H$_3$P$_7$O$_9$ (P1) was studied in r2SCAN+rVV10, where its self-trapping energy E$_{ST}$ of a hole equals 0.55 eV and its self-trapped hole level depth equals 1.35 eV. AlLaSrO$_4$ (I4mm) was studied in DFT (r2SCAN), where its self-trapping energy E$_{ST}$ of a hole equals 0.41 eV and its self-trapped hole level depth equals 1.34 eV. Within DFT (r2SCAN), Cu2SO4 (Fddd) is found to have a self-trapping energy E$_{ST}$ of a hole of 0.16 eV and a self-trapped hole level depth of 0.46 eV. Zn$_5$O$_4$F$_2$ (Pnnm) was studied in DFT (r2SCAN) (remark: no self-trapped carrier was found), where its self-trapping energy E$_{ST}$ of a hole equals 0.00 eV. Within DFT (r2SCAN), SmCuO2 (R-3m) is found to have a self-trapping energy E$_{ST}$ of a hole of 0.33 eV and a self-trapped hole level depth of 1.02 eV. Within DFT (r2SCAN), Zr$_2$Sc$_2$CuRbF$_{16}$ (P$\bar{1}$) is found to have a self-trapping energy E$_{ST}$ of a hole of 1.15 eV and a self-trapped hole level depth of 2.37 eV. Within DFT (r2SCAN), BaGeO3 (P212121) is found to have a self-trapping energy E$_{ST}$ of a hole of 0.88 eV and a self-trapped hole level depth of 2.21 eV. BaSi$_3$O$_7$ (P2$_1$) was studied in DFT (r2SCAN), where its self-trapping energy E$_{ST}$ of a hole equals 1.16 eV and its self-trapped hole level depth equals 2.70 eV. Al$_2$GaLiO$_2$N$_2$ (P2$_1$) was studied in DFT (r2SCAN) (remark: no self-trapped carrier was found), where its self-trapping energy E$_{ST}$ of a hole equals 0.00 eV. HfBiLaCaO$_6$ (R3) was studied in DFT (r2SCAN), where its self-trapping energy E$_{ST}$ of a hole equals 0.80 eV and its self-trapped hole level depth equals 1.74 eV. LiCuP2O6 (C2/c) was studied in DFT (r2SCAN), where its self-trapping energy E$_{ST}$ of a hole equals 1.22 eV and its self-trapped hole level depth equals 2.21 eV. Within DFT (r2SCAN), CdCa$_{11}$O$_{12}$ (P4/mmm) is found to have a self-trapping energy E$_{ST}$ of a hole of 0.20 eV and a self-trapped hole level depth of 0.70 eV. HfAs$_2$O$_5$ (Pbcn) was studied in DFT (r2SCAN), where its self-trapping energy E$_{ST}$ of a hole equals 0.14 eV and its self-trapped hole level depth equals 1.01 eV. Within DFT (r2SCAN), NaBiW2O8 (I-4) is found to have a self-trapping energy E$_{ST}$ of a hole of 0.16 eV and a self-trapped hole level depth of 1.33 eV. Within r2SCAN+rVV10, SnHPO$_3$ (C2/m) is found to have a self-trapping energy E$_{ST}$ of a hole of 0.18 eV and a self-trapped hole level depth of 1.14 eV. Within DFT (r2SCAN), forsterite (Mg$_2$SiO$_4$) (Pnma) is found to have a self-trapping energy E$_{ST}$ of a hole of 0.74 eV and a self-trapped hole level depth of 2.14 eV.